triclinic CGePbSi$_{8}$Sn (P1) by AM05 (remark: doubtful: it includes the strain energy of another functional's geometry) => enthalpy of mixing ΔH$_{mix}$ from the P1 end members SnPbGe$_{2}$Si$_{8}$ and SnPbC$_{2}$Si$_{8}$ 28.57 meV/atom